amorphous Ga-Zn mixed oxide with a molar Ga-to-Zn ratio of 1:5, O atom (bonded to 1 Ga and 2 Zn; to 1 Ga and 3 Zn without the defect; 2.84 Å from the defect) at an O vacancy (charge 0; the missing O was bonded to 1 Ga and 3 Zn; nearest metals Zn at 1.6 Å, Ga at 1.6 Å, Zn at 2.4 Å, Zn at 2.4 Å and Ga at 3.2 Å) by r2SCAN meta-GGA (remark: such values missed their lab check; a learned potential made the glass) => nuclear quadrupole coupling constant C_Q of ¹⁷O 5.57 MHz, ηQ 0.40
H-passivated Si(100)-2×1 surface made up of H–Si–Si–H dimers, band of the Ir-Si stretch of Si bonded to Ir and three Si (mixed with the motion of the slab's own bonds; one mode per cell) at the reacting site after the step Si-H* + Ir(acac)3 → Si-Ir(acac)2* + Hacac, cell covering 1.2 square nanometres by r2SCAN+rVV10 (remark: the product may have lower forms) => average interatomic distance in the bonds that stretch 2.308 Å, Cartesian harmonic force constant k coupling the two atoms along their bond 9.6 eV/Å²